Computed values

amorphous In-Ga-Zn-O (In:Ga:Zn = 5:1:6), Zn atom (bonded to 4 O at 1.94 to 2.05 Å) (the higher in coupling of 2 such), quenched sample no. 6, free of defects by LAK on r2SCAN geometries (remark: such values missed their lab check; a learned potential made the glass) => C_Q(⁶⁷Zn) 21.0 MHz
α-AlF3(01-12) at its fivefold site, ligand transfer F* + Al(C2H5)3 → C2H5* + AlF(C2H5)2, which hands C2H5 to a top Al atom (originally bonded to 5 F), 1.92 nm² cell by RPBE//r2SCAN+rVV10 (remark: r2SCAN+rVV10 missed its lab check on barriers; a higher saddle may lie on the way; a lower path may exist; a more strongly bound state lies off this path; the product has a lower form) => overall barrier height with desorption, max(Ej − Ei) for state j after state i 1.65 eV
diffusion of C along the Σ11 (113)[1-10] symmetric tilt GB in fcc Cu by PBEsol (remark: the same calculation in r2SCAN missed its lab check) => segregation energy relative to the most stable site in bulk Cu (negative = favourable) -0.79 eV
cubic MgSe4Zn3 in P-43m, cubic, palladium interstitial (Pd(i)), ordered alloy by r2SCAN with HSE06 band edges (remark: a lower state may be missing; less sure for a partly filled d or f shell; the host's gap may be too narrow) => transition level ε(1+/0) measured from the VBM 0.83 eV, transition level ε(1+/0) measured down from the CBM 1.81 eV